Computed values

Task: estimate the optB86b-vdW result for cubic ordered Ba0.5Sr0.5HfO3 [Fm-3m].
Answer: calculated E_g 3.7 eV

Q: What does revPBE give for orthorhombic RuCo2PtAl4 [Cmmm] (-1.5% biaxial strain in the (001) plane)?
A: The calculated E_g is 0.0 eV.

Q: What does DFT (PBE) give for orthorhombic Tb2PrCo2Ge3 [Cmcm]?
A: The mean atomic volume is 20 Å³ per atom.

Q: What does optB88-vdW give for CoNi3Si4 [Pm] (-1.5% biaxial strain in the (010) plane)?
A: The DOS near E_F (about ±0.2 eV) is 0.264 states/eV per atom.

Q: What does DFT (PBEsol) give for trigonal WMoC [P3m1]?
A: The a-axis length is 3.031 angstrom, the lattice parameter c is 4.634 angstrom, the theoretical density is 13.15 g cm⁻³, the average nearest-neighbor distance is 2.104 angstrom, the shortest Mo–neighbor distance in the first coordination shell is 2.102 angstrom and the maximum distance from Mo to its first-shell neighbors is 2.102 angstrom.

Q: What does DFT-LDA give for trigonal ordered SnS0.5SeTe0.5 [P3m1] (at 4 GPa)?
A: The mean atomic volume is 23 Å³ per atom.

Q: What does PET-MAD-S 1.6 (machine-learned potential) give for trigonal Ga2AlN3 [P3m1] (+1% biaxial strain in the (0001) plane)?
A: The frequency of the lowest Γ-point optical mode (negative values denote imaginary frequencies) is 128.6 cm-1.

Q: What does DFT-LDA give for trigonal Ge2Sc2Te5 [P-3m1] (remark: doubtful: it includes the strain energy of another functional's geometry)?
A: The E_f is -0.7 eV atom⁻¹.